DFT results

Within MACE-MPA-0 (machine-learned potential), monoclinic ZrTaNb₅N₇ in Cm, no. 8 is found to have an incompressibility of 293 GPa. hexagonal WSi₂ in P6₂22, no. 180 was studied in PET-OMAD-S (machine-learned potential), where its incompressibility equals 215 GPa. In experiments on WSi2 (I4/mmm), the bulk modulus is 222 GPa. Within PET-OMAD-S (machine-learned potential), tetragonal Li₂PbNP in P4/mmm, no. 123 (fixed Li₂PbNAs cell) is found to have an incompressibility of 51 GPa. Within PET-OMat-S (machine-learned potential), trigonal CdZn₃S₃Se in P3m1, no. 156 is found to have an incompressibility of 60 GPa.